DFT results

Within PBEsol, Ge4TeSe3 (R3m, rhombohedral) (at 2 GPa) is found to have a lattice parameter a of 7.893 Å, a c of 9.836 Å, a density of 6.149 g cm⁻³, a mean nearest-neighbour distance of 2.676 Å, a min. Ge–1NN distance of 2.662 Å and a d_max from Ge to its first coordination shell of 2.960 Å.
TiSi2C3 (P3m1, trigonal) (-1.5% biaxial strain in the (0001) plane) was studied in PBEsol, where its lattice parameter a equals 3.102 Å, its c equals 15.78 Å, its density equals 3.539 g cm⁻³, its mean nearest-neighbour distance equals 1.899 Å, its min. Ti–1NN distance equals 1.960 Å and its d_max from Ti to its first coordination shell equals 2.074 Å.